Q: What does DFT-LDA give for a neutral Cu-on-Ga antisite defect (CuGa) (site 3 of 3) in ZrCu6Ga6 (C2/m) (26-atom cell, μi = μi(pure element)) (remark: doubtful: it includes the strain energy of another functional's geometry)?
A: The defect formation energy is 0.62 eV.

Task: estimate the r2SCAN meta-GGA result for the (0 0 1) face of cubic dizirconium carbide (film thickness 9.3 Å).
Answer: DOS near EF (about ±0.2 eV) 0.491 states/eV per atom

Task: estimate the r2SCAN+SOC result for the (1 0 0) face of Zr2Zn3 (Fdd2) (film thickness 6.9 Å).
Answer: WF 3.71 eV

Task: estimate the HISS result for the (0 1 0) face of La3Co2Ge4 (C2/m) (film thickness 4.2 Å) (remark: doubtful: it includes the strain energy of another functional's geometry).
Answer: E_surf 1.16 J/m²

Task: estimate the DFT (PBEsol) result for VCo2 (C2/m).
Answer: average volume per atom 10.9 A^3/atom

Task: estimate the r2SCAN+SOC result for Ta substituting for V (site 3 of 3) in V10Si6C (P-31m) (1 in 20).
Answer: substitution energy -0.17 eV

Q: What does DFT (PBEsol) give for HfTi2Cu4Si4 (Imm2)?
A: The average volume per atom is 13.7 A^3/atom.

Q: What does DFT (PBEsol) give for the (1 0 0) face of Fe3Al2B2 (Cmmm) (film thickness 5.8 Å)?
A: The net magnetic moment μ is 0.47 Bohr magnetons per atom.

Q: What does HISS give for PZO (PbZrO3) (Imma)?
A: The computed maximum bandgap in the neighbourhood of the Fermi energy is 3.652 eV and the computed E_gap (HOMO-LUMO) is 3.652 eV.

Task: estimate the r2SCAN+SOC result for wurtz-stannite MgCu2SiSe4.
Answer: computed maximum bandgap in the neighbourhood of the Fermi energy 1.325 eV and computed E_gap (HOMO-LUMO) 1.325 eV

Task: estimate the PET-MAD-S 1.6 (machine-learned potential) result for Sr substituting for Y (site 1 of 3) in Y3Sc2InN6 (C2) (1 in 9).
Answer: substitution energy 3.36 eV

Task: estimate the PBEsol+U result for a S substitutional on O (S_{O}) (2-fold site) in Sc2V2O7 (C2/m) (dopant: S, 3.57%).
Answer: net spin magnetization integrated over the cell 8 μ_B and maximum site-projected spin moment 1.284 μ_B